{"compound": "BaSrZrTiO6", "space_group": "Pmmm", "system": "-2.4% uniaxial strain parallel to [010]", "method": "PBE", "conduction-band effective mass [mₑ]": 0.60}